Compound & Functional & Remark & Surface exchange rate per path for the adatom at 25 °C [s⁻¹] & Surface exchange rate per path for the adatom at 100 °C [s⁻¹] & Surface exchange rate per path for the adatom at 250 °C [s⁻¹] & Surface exchange rate per path for the adatom at 400 °C [s⁻¹] \\
\hline
single Ru adatom on the Cu(111) surface alloy with 25 at.% Si in the outermost layer & transition-state theory on r²SCAN+rVV10 & not checked against measurements; a lower route may have been missed; functionals disagree on its spin; the added element's arrangement is assumed; the prefactor is assumed, and may be tenfold off & 0.00050 & 0.80 & 3600 & 380000 \\